1. monoclinic PtHfS2Se2 (space group Pm), 2D sheet, 2 layers: optB88-vdW calculated smallest direct gap 0.570 eV
2. zinc-blende cuprous chloride: HSE06 calculated smallest direct gap 2.397 eV; vs experiment: band gap = 3.3 eV (at the zone centre)